Computed values

PBEsol predicts that ZnIn2F4 (I4/mmm) has a volume of 16.3 Å³/atom.